Simulation summary

Calculations on an O atom (bonded to 2 In and 2 Zn at 1.94 to 2.17 Å) in low-density a-InGaZnO4 (ρ = 5.24 g/cm³) (quenched sample no. 3, free of defects) with r2SCAN with semicore states (remark: such values missed their lab check; a learned potential made the glass) yield a quadrupole coupling C_Q of ¹⁷O of 1.83 MHz.

Calculations on the reaction H2* + F* → HF* + H* on Mo(321) with r2SCAN+rVV10//rev-vdW-DF2 (remark: the same calculation in rev-vdW-DF2 missed its lab check) yield an activation barrier from the separately adsorbed reactants of 1.50 eV.

With transition-state theory on HSE06-D3(BJ)//r2SCAN+rVV10, we obtain for the reaction SiH3CH3(g) → SiH2CH3* + H* (dissociative adsorption) at two neighbouring rebonded atoms at a step's foot (bare Si and bare Si) on clean stepped Si(001)-2×1 with rebonded SB steps (lateral cell area of 4.73 nm²) (remark: r2SCAN+rVV10 missed its lab check on barriers; the steps were kept buckled, though a level form with spins is lower in some methods) a log10 of the rate of crossing the barrier in s⁻¹ (from the gas at 1 Torr, per free site, 600 °C) of 4.5, a log10 of the rate of crossing the barrier in s⁻¹ (from the gas at 1 Torr, per free site, 800 °C) of 4.1 and a log10 of the rate of crossing the barrier in s⁻¹ (from the gas at 1 Torr, per free site, 1000 °C) of 3.9.

With DD-PBE0, we obtain for interstitial O in amorphous In-Ga-Zn oxide (In:Ga:Zn = 2:1:3) (at a site where it rests at charge 0 as a peroxide ion, with O bonded to Ga at 1.91 Å, In at 2.38 Å, and O bonded to Zn at 2.01 Å, Zn at 2.02 Å, Zn at 2.15 Å, Fermi level at the conduction band minimum, against ½O2) (remark: a learned potential made the glass; not checked against measurements, and a related check on crystals missed; one site in one model; includes a lasting rearrangement of the glass) a formation energy (charge -2) of -1.29 eV.